Simulation summary

## BiGaO₃ (I4/mcm, No. 140)
mBJ results
CBM effective mass: 0.32 mₑ